First-principles data

layered hexagonal (held flat) ZnO with Na on 4.17% of the cation sites and In on 4.17% of the cation sites, stress-free, one quasi-random Zn44Na2In2O48 cell by HSE06 on r2SCAN+rVV10 geometries (remark: not checked against measurements) -> highest filled level relative to the wurtzite phase's (aligned at the anions) -0.02 eV, lowest empty level relative to the wurtzite phase's (aligned at the anions) 0.06 eV
amorphous ternary oxide containing indium and zinc in a mole ratio of 5 to 1, In atom (with a share of the trapped electrons; neighbours O at 2.11, 2.16, 2.34 and 2.53 Å; nearest metal In at 3.01 Å; 1.76 Å from the defect) at an O vacancy (charge 0; the missing O was bonded to 3 In; nearest metals In at 1.8 Å, In at 1.9 Å, In at 2.4 Å, Zn at 3.0 Å and In at 3.8 Å) by r²SCAN (remark: not checked against measurements; a learned potential made the glass; with the core hole its sign may differ) -> initial-state In 1s binding-energy shift (relative to its element's mean in the defect-free film) 0.31 eV, initial-state In 1s binding-energy shift (relative to the same atom without the defect) 0.12 eV
threefold-coordinated Ga with a dangling bond, bonded to two As and one O, near the interface of Al2O3 on the cation-terminated In0.5Ga0.5As(001) surface, 0.5 Å into the In0.5Ga0.5As from interface 2, the lower cation-terminated (001) face of In0.5Ga0.5As against Al2O3, total charge 0, reaction: Ga• + H2S → Ga-SH + H by r2SCAN+rVV10 + transition-state theory with a kT/h prefactor (remark: one path at one site in one model; the released atom ends up bonded, not free; not checked against measurements) -> log10 of the zero-point-corrected forward rate per second (at 125 °C) 3.6, log10 of the zero-point-corrected forward rate per second (at 400 °C) 7.6
amorphous ternary oxide containing gallium and zinc in a mole ratio of 5 to 1, Ga atom (bonded to 4 O; 3.86 Å from the defect) at interstitial H (charge -1; as H on metal; nearest metals Ga at 1.6 Å, Ga at 2.3 Å, Ga at 2.6 Å, Ga at 3.0 Å and Ga at 3.2 Å) by r²SCAN (remark: such values missed their lab check; a learned potential made the glass; usually not the lowest form at this charge) -> quadrupole coupling C_Q of ⁷¹Ga 15.2 MHz, field-gradient asymmetry η 0.53
hydrolytic cleavage of the silicon–oxygen bond of the low-k organosilicate model compound Si(CH3)(OH)2-OH by H3O⁺ in aqueous acid, extra explicit waters: 3, etchant: 1 M, mechanism: associative by ωB97M-V/SMD//B3LYP-D4 (remark: this method missed its lab check; the change with temperature is unreliable; probably too high, as the hydronium must stay beside the bond) -> Gibbs energy barrier at 80 °C (largest rise from the reactants or any minimum reached first) 87.7 kJ/mol, log10 of the Eyring rate per bond in s⁻¹ (80 °C, 1 mol/L of etchant) -0.1, Gibbs energy barrier at 160 °C (largest rise from the reactants or any minimum reached first) 103.7 kJ/mol, log10 of the Eyring rate per bond in s⁻¹ (160 °C, 1 mol/L of etchant) 0.5
clausthalite (lead(II) selenide), Ti_{Pb} by DD-RSH-CAM (remark: this charge state isn't settled) -> distance from the Ti atom to its nearest neighbour, Se (charge +1) 2.62 Å, displacement of the Ti atom from the lattice site (charge +1) 0.00 Å
reaction in which HF cleaves the Sn–N bond of Sn(OH)3-NHSn(OH)3, a model fragment of an oxidised tin nitride surface, in an aqueous medium, 3 additional explicit water molecules, 1 M etchant, pathway in which the metal first binds the incoming group by PBE0-D3(BJ)/SMD//B3LYP-D4 (remark: this method missed its lab check; the metal has fewer neighbors than in many solids, so may react far more easily than its film; the metal may hold too few waters; ωB97M-V's barriers on metals are below measured ones; forms with a further bridge, which can be much lower, were left out) -> Gibbs energy barrier at 25 °C (largest rise from the reactants or any minimum reached first) 67.9 kJ/mol, log10 of the Eyring rate per bond in s⁻¹ (25 °C, 1 mol/L of etchant) 0.9
wurtzite gallium(III) nitride, Mn_{Ga}-Ca_{Ga} associate, charge -1, spin 2, about Cs symmetry, nucleus: Ga with 4 N at 1.91 to 1.97 Å, 3.22 Å from the atom with the most spin, mean of 2 alike by r2SCAN on HSE06 geometries -> net spin on the atom (in its Voronoi cell) 0.016 electrons